pyrite-type platinum diantimonide (Pa-3) by AM05 -> density of states within about 0.4 eV of the Fermi level 0.188 states/eV per atom
PtPdSi (F-43m), Fe_Pd, 1 of 8 replaced by GGA-PBE -> density of states within about 0.4 eV of the Fermi level 0.337 states/eV per atom